Formula, Symmetry, Case, Theory, Result, experiment
Na2PtBr6, R-3, -, rVV10, enthalpy of formation -1.15 eV per atom, "Na2PtBr6 (phase not stated): formation enthalpy -221.8 kcal/mol, or -1.069 eV/atom (298 K)"
YScCu, P4/nmm, -, MACE-MPA-0 (machine-learned potential), average volume per atom 23.2 A^3/atom, -
PtInSi, F-43m, -, SG4, lowest zone-centre optic mode frequency (negative when imaginary) 168.8 cm-1, -
Ca3SeC3, P-6m2, (0001) in-plane biaxial strain of +1%, PET-MAD-S 1.6+D3(BJ) (machine-learned potential), total energy per atom referenced to zero strain 1.873 meV per atom; average in-plane stress (tensile positive) 1.614 GPa, -